compound  symmetry  theory  mean density of states in a window of roughly ±0.4 eV centred on E_F [states/eV per atom]
PtSeTe  P-3m1  TM  0.345